- ordered Zr0.5Ti0.5N [P-6m2, No. 187]: optB88-vdW electronic DOS in a window of about ±0.4 eV centered on the Fermi energy 0.302 states/eV per atom
- InCuCoSb [Pmn21, No. 31]: optB86b-vdW electronic DOS in a window of about ±0.4 eV centered on the Fermi energy 0.621 states/eV per atom
- fluorite-type cobalt disilicide [Fm-3m, No. 225], Ge substitutional on Si, 1 in 16: revPBE electronic DOS in a window of about ±0.4 eV centered on the Fermi energy 0.366 states/eV per atom
- Cr3Ag2Se6Te [P-62m, No. 189]: PBEsol electronic DOS in a window of about ±0.4 eV centered on the Fermi energy 0.542 states/eV per atom, near-E_F spin polarization 63.62 %, largest local spin magnetic moment μ_spin 0.635 Bohr magnetons
- Cr2CuSe4 [I41/amd, No. 141]: r2SCAN electronic DOS in a window of about ±0.4 eV centered on the Fermi energy 0.290 states/eV per atom, near-E_F spin polarization 51.71 %, largest local spin magnetic moment μ_spin 2.733 Bohr magnetons; vs experiment: Cr2CuSe4 (spinel, Fd-3m): ordered moment 2.8079 μB (for Cr, 4.2 K, B site)
- ordered Hf0.25Zr0.75N [Pm-3m, No. 221], C substitutional on N (next to 6 Zr), 1 in 32: r2SCAN electronic DOS in a window of about ±0.4 eV centered on the Fermi energy 0.326 states/eV per atom
- Si2CGe [R3m, No. 160], neutral O interstitial, 28-atom cell: GFN1-xTB (tight binding) electronic DOS in a window of about ±0.4 eV centered on the Fermi energy 0.152 states/eV per atom
- In2Mg [C2/m, No. 12], neutral Mg vacancy, 27-atom cell: LDA electronic DOS in a window of about ±0.4 eV centered on the Fermi energy 0.424 states/eV per atom
- HfTiTe4, sheet: LDA electronic DOS in a window of about ±0.4 eV centered on the Fermi energy 0.389 states/eV per atom
- TiNbCo4 [F-43m], Au substituting for Co, 1 in 16: LDA electronic DOS in a window of about ±0.4 eV centered on the Fermi energy 1.343 states/eV per atom
- yttrium nickel borocarbide (YNi2B2C) [I4/mmm, No. 139]: PBE electronic DOS in a window of about ±0.4 eV centered on the Fermi energy 0.393 states/eV per atom
- ZrHf2C3 [P2/m, No. 10], B substitutional on C (site 1 of 4), 16.7% B: PBEsol electronic DOS in a window of about ±0.4 eV centered on the Fermi energy 0.222 states/eV per atom
- Zr2Ir [I4/mcm], Cu substituting for Ir, 1 in 8: r2SCAN electronic DOS in a window of about ±0.4 eV centered on the Fermi energy 1.052 states/eV per atom
- delta-titanium nitride: revTPSS electronic DOS in a window of about ±0.4 eV centered on the Fermi energy 0.410 states/eV per atom
- GaAlNP [Pmm2], Si substituting for P, 1 in 8: PBE electronic DOS in a window of about ±0.4 eV centered on the Fermi energy 0.150 states/eV per atom
- GeSi2C2Sn [I-4m2, No. 119], Sb substitutional on Sn, 1 in 5: PBE electronic DOS in a window of about ±0.4 eV centered on the Fermi energy 0.129 states/eV per atom
- IrTiO4 [P21/c, No. 14]: PBE electronic DOS in a window of about ±0.4 eV centered on the Fermi energy 0.457 states/eV per atom
- LaCeH4 [R-3m, No. 166]: PBE (remark: doubtful) electronic DOS in a window of about ±0.4 eV centered on the Fermi energy 1.148 states/eV per atom, near-E_F spin polarization 61.17 %
- Ba2CaPbO [P4/mmm]: PBEsol electronic DOS in a window of about ±0.4 eV centered on the Fermi energy 0.258 states/eV per atom, polycrystalline shear modulus in the Voigt-Reuss-Hill approximation 27.47 GPa, modulus of elasticity (Hill average) 67.91 GPa
- Ag5Pb2O6 [P-31m], neutral Pb-on-Ag antisite (3-fold site), 26-atom cell: PBE electronic DOS in a window of about ±0.4 eV centered on the Fermi energy 0.168 states/eV per atom
- Li2Si [R-3m, No. 166], neutral Si vacancy, 24-atom cell: PBE electronic DOS in a window of about ±0.4 eV centered on the Fermi energy 0.258 states/eV per atom
- WHfSe2Te2 [P-6m2], Bi substituting for Te, 1 in 8: MS2 (remark: doubtful: the cells may differ in a second way, such as a distortion that only some of them made, so their differences needn't come from the stated change) electronic DOS in a window of about ±0.4 eV centered on the Fermi energy 0.441 states/eV per atom
- fluorite-type Ga2Pt, Pb substitutional on Pt, 1 in 8: r2SCAN+rVV10 electronic DOS in a window of about ±0.4 eV centered on the Fermi energy 0.351 states/eV per atom
- orthorhombic copper monosulfide [Cmcm, No. 63]: PBE electronic DOS in a window of about ±0.4 eV centered on the Fermi energy 0.334 states/eV per atom
- Al13Os4 [C2/m], Cd substituting for Al (site 1 of 7), 7.69% Cd: PBE electronic DOS in a window of about ±0.4 eV centered on the Fermi energy 0.273 states/eV per atom
- silver aluminum telluride (AgAlTe2) [Pm, No. 6]: PBEsol electronic DOS in a window of about ±0.4 eV centered on the Fermi energy 0.466 states/eV per atom
- Sn2GePb [C2, No. 5]: r2SCAN electronic DOS in a window of about ±0.4 eV centered on the Fermi energy 0.153 states/eV per atom
- FeB-type HfSi [Pnma], neutral Hf vacancy, 32-atom cell: LDA electronic DOS in a window of about ±0.4 eV centered on the Fermi energy 0.363 states/eV per atom
- Pt2SSe3 [Pm], Sb substituting for Pt (next to 2 S and 4 Se), 12.5% Sb: r2SCAN+rVV10 electronic DOS in a window of about ±0.4 eV centered on the Fermi energy 0.283 states/eV per atom
- GaAl3 [Cmmm], Hg substituting for Al (next to 8 Al and 4 Ga), 1 in 24: PBE electronic DOS in a window of about ±0.4 eV centered on the Fermi energy 0.394 states/eV per atom
- PdPtSi2 [Cc, No. 9]: PBE electronic DOS in a window of about ±0.4 eV centered on the Fermi energy 0.262 states/eV per atom
- Si3C [Imm2, No. 44], B substitutional on Si (site 3 of 3), 1 in 24: GFN1-xTB (tight binding) electronic DOS in a window of about ±0.4 eV centered on the Fermi energy 0.169 states/eV per atom